First-principles data

formula; system; method; remark; s-orbital spin population in the atom's PAW sphere [electrons]
InGaZnO4 in a low-density amorphous state at 4.75 g/cm³; "H atom (neighbours In at 1.88 Å (which has 4 O), In at 1.97 Å (4 O); nearest O at 2.73 and 2.85 Å) at an O vacancy holding one H (charge 0; as H on metal; the missing O was bonded to 3 In; nearest metals In at 2.3 Å, In at 2.3 Å, In at 3.0 Å, Zn at 3.2 Å and Ga at 3.2 Å)"; DFT (r2SCAN); "a learned potential made the glass; this form is never the stable one in HSE06"; 0.016